Computed values

Crystal	Space group	System	Functional	Workfunction [eV]
intermetallic TaNiGa (110) surface	F-43m, No. 216	terminated by a half layer of TaNiGa over TaNiGa	DFT (r2SCAN)	4.23
intermetallic Zr3Au2Al (110) surface	Fd-3m, No. 227	terminated by Au over 2 Zr	DFT (r2SCAN)	3.62
intermetallic LaTi2Ir2 (001) surface	I4/mmm, No. 139	terminated by La over Ir	DFT (r2SCAN)	2.45
intermetallic SrZn2Sn2 (001) surface	P21/m, No. 11	terminated by a half layer of Sr over Sn	DFT (r2SCAN)	3.05
BaRh2Ge2	I4/mmm	(103) surface, ending in Rh over Ge	DFT (r2SCAN)	3.51
Fe3Co2Al3	R3m	(10-11) surface, ending in Al over Co, Al, Fe and Al	DFT (r2SCAN)	4.29
NdNi2Si2	I4/mmm	(101) surface, ending in Si over Ni	DFT (r2SCAN)	4.75
Y3Rh3Ga8	Immm	(011) surface, ending in Ga over Rh	DFT (r2SCAN)	4.34